formula & space group & case & functional & remark & result \\
\hline
rutile SnO2 & P42/mnm & N on O's site, in the growth that favours it most, with chemical potentials relative to the elements of -1.03 eV for N and -2.81 eV for O & r²SCAN with HSE06 band edges & not checked against measurements & formation energy in the 0 charge state with the Fermi level at the valence band maximum 2.82 eV; formation energy in the -1 charge state with the Fermi level at the valence band maximum 5.41 eV; E_form (EF at midgap) 2.82 eV \\
4H-SiC & P63mc & Zr on C's site, on the 2a site with 4 Si neighbours at a mean 1.89 Å, with the pure elements as reservoirs & HSE06 & a hybrid suits this metal reservoir poorly; not checked against measurements & formation energy in the 0 charge state with the Fermi level at the valence band maximum 9.42 eV; formation energy in the -1 charge state with the Fermi level at the valence band maximum 12.18 eV \\
HfZrO₄ (HZO) & P1̄ & B_Hf center, an ordered alloy, with chemical potentials relative to the elements of 0 eV for B and 0 eV for Hf & r²SCAN with HSE06 band edges + a polaron self-interaction correction & not checked against measurements & formation energy in the 0 charge state with the Fermi level at the valence band maximum 7.28 eV \\
Si (silicon) & - & Hf_Si center, with the pure elements as reservoirs & HSE06 & not converged with the cell's size; a hybrid suits this metal reservoir poorly; not checked against measurements & formation energy in the +1 charge state with the Fermi level at the valence band maximum 2.33 eV \\